Relaxed structures from a DFT study of the reaction AsH3(g) → AsH2* + H* (dissociative adsorption; AsH2 goes to the Ga rest atom and H to the Ga adatom) at an adatom and the nearest rest atom (bare Ga and bare Ga) on clean GaN(0001)-2×2 with Ga adatoms

They can include metastable forms and reference structures, such as a clean host or a free molecule. Learned potentials proposed many of the starting structures, and made any amorphous part.

A slab (AsB3F9Ga51H12N48), relaxed in r2SCAN+rVV10 with the first 45 atoms held:
124
Lattice="11.0051 0 0 -5.5026 9.5307 0 0 0 30" pbc="T T F"
F 3.091 1.156 6
F 8.459 2.099 6
F -0.544 3.099 6
F -2.412 4.332 6
F 2.956 5.276 6
F 4.958 6.276 6
F 3.091 7.509 6
F -2.546 8.453 6
F -0.544 9.453 6
B 3.668 0 6.457
B -1.834 3.177 6.457
B 3.668 6.354 6.457
H 9.171 0 6.987
H 0.917 1.588 6.987
H 6.42 1.588 6.987
H 3.668 3.177 6.987
H 0.917 4.765 6.987
H 6.42 4.765 6.987
H -1.834 6.354 6.987
H -4.585 7.942 6.987
H 0.917 7.942 6.987
N 3.668 0 7.997
N 9.171 0 7.997
N 0.917 1.588 7.997
N 6.42 1.588 7.997
N -1.834 3.177 7.997
N 3.668 3.177 7.997
N 0.917 4.765 7.997
N 6.42 4.765 7.997
N -1.834 6.354 7.997
N 3.668 6.354 7.997
N -4.585 7.942 7.997
N 0.917 7.942 7.997
Ga 1.834 0 8.635
Ga 7.337 0 8.635
Ga -0.917 1.588 8.635
Ga 4.586 1.588 8.635
Ga 1.834 3.177 8.635
Ga 7.337 3.177 8.635
Ga -0.917 4.765 8.635
Ga 4.585 4.765 8.635
Ga -3.668 6.354 8.635
Ga 1.834 6.354 8.635
Ga -0.917 7.942 8.635
Ga 4.585 7.942 8.635
N 1.825 0.005 10.576
N -0.908 1.583 10.576
N 4.587 1.595 10.577
N 1.831 3.172 10.568
N 7.329 3.181 10.579
N -0.913 4.77 10.577
N 4.594 4.759 10.579
N 1.825 6.357 10.579
N 7.334 6.351 10.571
N -0.909 7.938 10.579
N 4.589 7.95 10.577
N 1.833 9.527 10.571
Ga 9.174 0.006 11.226
Ga 0.917 1.587 11.25
Ga 6.42 1.59 11.22
Ga 3.665 3.179 11.226
Ga 9.173 3.172 11.209
Ga 0.92 4.763 11.225
Ga 6.419 4.764 11.247
Ga -1.833 6.356 11.22
Ga 3.668 6.353 11.204
Ga -4.582 7.948 11.226
Ga 0.917 7.941 11.248
Ga -1.839 9.53 11.209
N 3.666 6.35 13.145
N 9.172 0.011 13.159
N 0.918 1.589 13.201
N 6.425 1.587 13.155
N 3.657 3.18 13.159
N 9.174 3.167 13.15
N 0.925 4.757 13.159
N 6.42 4.766 13.214
N -1.838 6.358 13.155
N -4.577 7.948 13.159
N 0.918 7.943 13.214
N -1.845 9.528 13.15
Ga 7.356 0.027 13.818
Ga 4.582 1.587 13.792
Ga 10.08 1.59 13.845
Ga 7.358 3.15 13.813
Ga -0.916 4.762 13.792
Ga 4.551 4.764 13.813
Ga 1.85 6.323 13.813
Ga -3.654 6.384 13.818
Ga -0.951 7.947 13.813
Ga 4.586 7.943 13.792
Ga -3.663 9.524 13.846
Ga 1.838 3.183 13.851
N 4.586 1.588 15.668
N -0.918 4.765 15.668
N 4.585 7.941 15.668
N 7.351 0.023 15.791
N 10.072 1.588 15.799
N 1.842 3.19 15.803
N 7.351 3.152 15.787
N 4.557 4.765 15.787
N 1.848 6.329 15.787
N -3.655 6.377 15.791
N -0.946 7.942 15.787
N -3.66 9.516 15.799
Ga 6.419 4.764 16.1
Ga 0.916 7.941 16.099
Ga 0.916 1.587 16.34
Ga 3.675 0.021 16.53
Ga 6.398 1.588 16.529
Ga -1.819 3.193 16.528
Ga 3.675 3.156 16.528
Ga 0.896 4.761 16.528
Ga -1.823 6.335 16.53
Ga 3.679 6.372 16.531
Ga 6.398 7.947 16.528
Ga 3.683 9.515 16.528
Ga 4.606 1.589 18.18
Ga -0.927 4.783 18.181
Ga 4.576 7.925 18.181
As 0.917 1.588 18.894
H 1.583 0.437 19.588
H -0.413 1.589 19.588
H 1.582 2.742 19.585

A slab (AsB3F9Ga51H12N48), relaxed in r2SCAN+rVV10 with the first 45 atoms held:
124
Lattice="11.0051 0 0 -5.5026 9.5307 0 0 0 30" pbc="T T F"
F 3.091 1.156 6
F 8.459 2.099 6
F -0.544 3.099 6
F -2.412 4.332 6
F 2.956 5.276 6
F 4.958 6.276 6
F 3.091 7.509 6
F -2.546 8.453 6
F -0.544 9.453 6
B 3.668 0 6.457
B -1.834 3.177 6.457
B 3.668 6.354 6.457
H 9.171 0 6.987
H 0.917 1.588 6.987
H 6.42 1.588 6.987
H 3.668 3.177 6.987
H 0.917 4.765 6.987
H 6.42 4.765 6.987
H -1.834 6.354 6.987
H -4.585 7.942 6.987
H 0.917 7.942 6.987
N 3.668 0 7.997
N 9.171 0 7.997
N 0.917 1.588 7.997
N 6.42 1.588 7.997
N -1.834 3.177 7.997
N 3.668 3.177 7.997
N 0.917 4.765 7.997
N 6.42 4.765 7.997
N -1.834 6.354 7.997
N 3.668 6.354 7.997
N -4.585 7.942 7.997
N 0.917 7.942 7.997
Ga 1.834 0 8.635
Ga 7.337 0 8.635
Ga -0.917 1.588 8.635
Ga 4.586 1.588 8.635
Ga 1.834 3.177 8.635
Ga 7.337 3.177 8.635
Ga -0.917 4.765 8.635
Ga 4.585 4.765 8.635
Ga -3.668 6.354 8.635
Ga 1.834 6.354 8.635
Ga -0.917 7.942 8.635
Ga 4.585 7.942 8.635
N 1.822 0.005 10.577
N -0.909 1.583 10.581
N 4.589 1.595 10.575
N 1.828 3.173 10.568
N 7.329 3.185 10.577
N -0.914 4.771 10.579
N 4.596 4.763 10.577
N 1.826 6.358 10.581
N 7.335 6.35 10.573
N -0.906 7.934 10.577
N 4.589 7.948 10.579
N 1.833 9.523 10.568
Ga 9.171 0.002 11.226
Ga 6.426 1.59 11.214
Ga 3.666 3.184 11.214
Ga 9.17 3.176 11.21
Ga 0.919 4.766 11.226
Ga -1.833 6.357 11.226
Ga 3.668 6.352 11.21
Ga -4.584 7.944 11.226
Ga -1.838 9.525 11.197
Ga 0.917 1.587 11.253
Ga 6.419 4.764 11.253
Ga 0.917 7.941 11.253
N 6.435 1.587 13.14
N 3.659 3.19 13.14
N -1.841 9.518 13.13
N 9.166 0.004 13.162
N 0.919 1.589 13.22
N 9.167 3.173 13.153
N 0.923 4.763 13.162
N 6.42 4.765 13.22
N 3.667 6.348 13.153
N -1.837 6.359 13.162
N -4.579 7.942 13.162
N 0.917 7.944 13.22
Ga 7.348 0.031 13.832
Ga 4.585 1.587 13.756
Ga 10.057 1.59 13.824
Ga 7.35 3.146 13.827
Ga 1.855 3.202 13.832
Ga -0.918 4.764 13.802
Ga 4.552 4.761 13.827
Ga 1.851 6.328 13.824
Ga -3.653 6.38 13.829
Ga -0.951 7.949 13.827
Ga 4.585 7.941 13.802
Ga -3.645 9.505 13.827
N 4.585 1.588 15.604
N -0.918 4.765 15.677
N 4.585 7.941 15.677
N 7.342 0.032 15.807
N 10.058 1.588 15.798
N 7.342 3.142 15.804
N 1.86 3.197 15.807
N 4.553 4.753 15.804
N 1.849 6.328 15.798
N -3.655 6.378 15.802
N -0.95 7.954 15.804
N -3.642 9.509 15.803
Ga 0.919 1.587 16.109
Ga 6.418 4.762 16.11
Ga 0.915 7.943 16.109
Ga 6.337 1.588 16.55
Ga -1.83 3.197 16.545
Ga 0.897 4.76 16.546
Ga -1.819 6.34 16.546
Ga 3.683 6.368 16.546
Ga 6.4 7.948 16.545
Ga 3.673 9.51 16.546
Ga 3.709 0.071 16.553
Ga 3.709 3.105 16.55
Ga -0.918 4.765 18.196
Ga 4.585 7.942 18.195
Ga 4.587 1.592 18.277
As 4.542 1.518 20.794
H 5.171 0.354 21.514
H 3.218 1.483 21.512
H 5.172 2.608 21.625

A slab (AsB3F9Ga51H12N48), relaxed in r2SCAN+rVV10 with the first 45 atoms held:
124
Lattice="11.0051 0 0 -5.5026 9.5307 0 0 0 30" pbc="T T F"
F 3.091 1.156 6
F 8.459 2.099 6
F -0.544 3.099 6
F -2.412 4.332 6
F 2.956 5.276 6
F 4.958 6.276 6
F 3.091 7.509 6
F -2.546 8.453 6
F -0.544 9.453 6
B 3.668 0 6.457
B -1.834 3.177 6.457
B 3.668 6.354 6.457
H 9.171 0 6.987
H 0.917 1.588 6.987
H 6.42 1.588 6.987
H 3.668 3.177 6.987
H 0.917 4.765 6.987
H 6.42 4.765 6.987
H -1.834 6.354 6.987
H -4.585 7.942 6.987
H 0.917 7.942 6.987
N 3.668 0 7.997
N 9.171 0 7.997
N 0.917 1.588 7.997
N 6.42 1.588 7.997
N -1.834 3.177 7.997
N 3.668 3.177 7.997
N 0.917 4.765 7.997
N 6.42 4.765 7.997
N -1.834 6.354 7.997
N 3.668 6.354 7.997
N -4.585 7.942 7.997
N 0.917 7.942 7.997
Ga 1.834 0 8.635
Ga 7.337 0 8.635
Ga -0.917 1.588 8.635
Ga 4.586 1.588 8.635
Ga 1.834 3.177 8.635
Ga 7.337 3.177 8.635
Ga -0.917 4.765 8.635
Ga 4.585 4.765 8.635
Ga -3.668 6.354 8.635
Ga 1.834 6.354 8.635
Ga -0.917 7.942 8.635
Ga 4.585 7.942 8.635
N 1.825 0.005 10.577
N -0.908 1.583 10.577
N 4.588 1.594 10.577
N 1.832 3.172 10.569
N 7.328 3.182 10.579
N -0.914 4.771 10.577
N 4.594 4.76 10.578
N 1.825 6.358 10.578
N 7.334 6.35 10.571
N -0.908 7.938 10.579
N 4.589 7.949 10.577
N 1.832 9.526 10.571
Ga 9.172 0.004 11.224
Ga 0.917 1.587 11.25
Ga 6.421 1.59 11.222
Ga 3.667 3.179 11.224
Ga 9.171 3.174 11.208
Ga 0.919 4.765 11.224
Ga 6.419 4.764 11.249
Ga -1.834 6.356 11.222
Ga 3.667 6.352 11.205
Ga -4.583 7.945 11.224
Ga 0.917 7.941 11.249
Ga -1.837 9.529 11.208
N 9.171 3.17 13.148
N 3.665 6.349 13.145
N -1.84 9.527 13.148
N 9.169 0.007 13.158
N 0.918 1.589 13.21
N 6.426 1.587 13.155
N 3.661 3.181 13.157
N 0.924 4.761 13.157
N 6.421 4.767 13.214
N -1.838 6.359 13.156
N -4.578 7.944 13.158
N 0.918 7.944 13.214
Ga 7.354 0.027 13.824
Ga 4.584 1.587 13.796
Ga 10.066 1.59 13.831
Ga 1.845 3.195 13.836
Ga 7.356 3.151 13.818
Ga -0.918 4.764 13.796
Ga 4.553 4.766 13.817
Ga 1.85 6.326 13.818
Ga -3.654 6.382 13.824
Ga -0.949 7.946 13.819
Ga 4.584 7.94 13.796
Ga -3.656 9.512 13.832
N 4.587 1.588 15.669
N -0.918 4.766 15.669
N 4.583 7.939 15.668
N 7.352 0.024 15.795
N 10.062 1.589 15.799
N 1.846 3.198 15.801
N 7.353 3.153 15.79
N 4.557 4.764 15.788
N 1.847 6.328 15.789
N -3.655 6.379 15.794
N -0.946 7.945 15.791
N -3.655 9.508 15.799
Ga 6.419 4.765 16.106
Ga 0.917 7.942 16.106
Ga 0.915 1.586 16.19
Ga 3.681 0.024 16.544
Ga 6.399 1.589 16.539
Ga -1.821 3.2 16.544
Ga 3.682 3.155 16.54
Ga 0.891 4.766 16.54
Ga -1.823 6.336 16.539
Ga 3.678 6.371 16.542
Ga 6.392 7.943 16.545
Ga 3.683 9.508 16.545
H 0.98 1.7 18.114
Ga 4.604 1.593 18.192
Ga -0.924 4.783 18.192
Ga 4.579 7.931 18.191
As 1.081 1.839 19.649
H 1.454 0.366 19.753
H -0.399 1.502 19.771
